DFT results

Q: What does PBEsol give for substitutional hydrogen in cubic diamond (C) (charge state 0, 1 unpaired spin, H displaced from the lattice site) (remark: its small supercell probably lowers the symmetry; from a small supercell, whose images affect the defect strongly)?
A: The d(H–C) for the nearest C atom among the neighbours of H and of its original site is 1.08 Å, the stretching constant k(H–C) for the nearest C among atoms neighboring H or its starting site is 29.4 eV/Å², the distance r(H–C) to the 2nd nearest of the C atoms adjacent to H or to its site before relaxation is 1.93 Å, the spring constant for stretching between hydrogen and the 2nd closest carbon atom adjacent to it or to its initial position is 1.3 eV/Å², the d(H–C) for the 3rd closest C neighboring H or its starting site is 1.95 Å and the stretching constant k(H–C) for the 3rd nearest C among atoms neighboring H or its starting site is 0.8 eV/Å².